Calculated properties

Crystal, Symmetry, Method, Result
AgCrSnS4, No. 74, r²SCAN, elastic constant C44 41.5 GPa; elastic constant C55 40.0 GPa; elastic constant C66 19.7 GPa
ordered TiFeNiGa0.5Al0.5, No. 115, r²SCAN, elastic constant C11 304 GPa; elastic constant C12 71.6 GPa; elastic constant C13 123 GPa; elastic constant C33 253 GPa; elastic constant C44 116 GPa; elastic constant C66 69.2 GPa
Y2NiRhAl4, Amm2, r²SCAN, elastic constant C11 164 GPa; elastic constant C12 87.9 GPa; elastic constant C13 57.9 GPa; elastic constant C22 181 GPa; elastic constant C23 68.4 GPa; elastic constant C33 122 GPa
Y2Cu2Te, No. 187, r²SCAN, elastic constant C11 111 GPa; elastic constant C12 63.8 GPa; elastic constant C13 50.4 GPa; elastic constant C33 122 GPa; elastic constant C44 11.8 GPa
monazite NdPO4, -, r²SCAN, elastic constant C46 -14.5 GPa
CaPd4In8, No. 139, r²SCAN, elastic constant C11 150 GPa; elastic constant C12 65.3 GPa; elastic constant C13 56.6 GPa; elastic constant C33 143 GPa; elastic constant C44 31.7 GPa; elastic constant C66 32.7 GPa
Rb3ScSb2Te6, No. 12, r²SCAN+rVV10, elastic constant C46 11.1 GPa
Ti3VGe2C2, No. 156, r²SCAN, elastic constant C11 301 GPa; elastic constant C12 90.0 GPa; elastic constant C13 112 GPa; elastic constant C33 320 GPa; elastic constant C44 139 GPa; elastic constant C14 1.5 GPa
NbO2, No. 12, r²SCAN, elastic constant C44 39.1 GPa; elastic constant C55 47.6 GPa; elastic constant C66 51.5 GPa; elastic constant C15 -3.8 GPa; elastic constant C25 2.4 GPa; elastic constant C35 -4.2 GPa
Y3Mg3NiPt2, P-62m, r²SCAN, elastic constant C11 112 GPa; elastic constant C12 67.4 GPa; elastic constant C13 73.6 GPa; elastic constant C33 110 GPa; elastic constant C44 29.7 GPa
BaSi7P10, No. 1, r²SCAN, elastic constant C44 45.3 GPa; elastic constant C55 31.5 GPa; elastic constant C66 46.4 GPa; elastic constant C14 -5.0 GPa; elastic constant C15 -7.7 GPa; elastic constant C16 -4.0 GPa
Sr2RhIr, No. 38, r²SCAN, elastic constant C11 168 GPa; elastic constant C12 28.3 GPa; elastic constant C13 44.1 GPa; elastic constant C22 84.9 GPa; elastic constant C23 37.8 GPa; elastic constant C33 69.4 GPa
CuMg4Al9Si9O36, P2, r²SCAN, elastic constant C44 43.4 GPa; elastic constant C55 62.9 GPa; elastic constant C66 51.7 GPa; elastic constant C15 1.0 GPa; elastic constant C25 -0.3 GPa; elastic constant C35 -7.5 GPa
Ba2Zn2ClF7, P21/m, r²SCAN, elastic constant C44 38.8 GPa; elastic constant C55 24.1 GPa; elastic constant C66 23.5 GPa; elastic constant C15 5.5 GPa; elastic constant C25 -1.7 GPa; elastic constant C35 -9.3 GPa
SrMn3O(PO4)3, No. 11, r²SCAN+U, elastic constant C46 -2.7 GPa
Ta2Ge, No. 62, r²SCAN, elastic constant C11 358 GPa; elastic constant C12 185 GPa; elastic constant C13 106 GPa; elastic constant C22 287 GPa; elastic constant C23 143 GPa; elastic constant C33 376 GPa
Sc2Hf3N4, No. 164, r²SCAN, elastic constant C11 428 GPa; elastic constant C12 90.0 GPa; elastic constant C13 118 GPa; elastic constant C33 405 GPa; elastic constant C44 128 GPa; elastic constant C14 21.3 GPa
YFeRuB2, No. 119, r²SCAN, elastic constant C11 180 GPa; elastic constant C12 67.1 GPa; elastic constant C13 54.9 GPa; elastic constant C33 155 GPa; elastic constant C44 92.1 GPa; elastic constant C66 128 GPa
Sr3B2N4, No. 221, r²SCAN, elastic constant C11 166 GPa; elastic constant C12 32.7 GPa; elastic constant C44 25.0 GPa
Cs3Tb2Br9, No. 167, r²SCAN+rVV10, elastic constant C11 31.0 GPa; elastic constant C12 11.1 GPa; elastic constant C13 8.8 GPa; elastic constant C33 27.5 GPa; elastic constant C44 5.4 GPa; elastic constant C14 0.1 GPa
C18H30O2, No. 2, r²SCAN+rVV10, elastic constant C11 15.9 GPa; elastic constant C12 11.2 GPa; elastic constant C13 5.7 GPa; elastic constant C22 19.6 GPa; elastic constant C23 5.5 GPa; elastic constant C33 26.9 GPa
CoSbS3, No. 62, r²SCAN, elastic constant C44 29.4 GPa; elastic constant C55 35.9 GPa; elastic constant C66 55.3 GPa
BaGa2TeO6, C2/c, r²SCAN, elastic constant C46 -4.7 GPa
La3Pd4Au2, C2/m, r²SCAN, elastic constant C11 95.3 GPa; elastic constant C12 89.0 GPa; elastic constant C13 73.5 GPa; elastic constant C22 134 GPa; elastic constant C23 86.7 GPa; elastic constant C33 93.9 GPa